Calculated properties

We ran r2SCAN+U on PdMnK2Cl6 [P21/c, no. 14] and found that its volume is 24.6 Å³ per atom.

We ran r2SCAN+rVV10 on Ag2CsTe2 [I4/mmm, no. 139] and found that its volume is 31.6 Å³ per atom.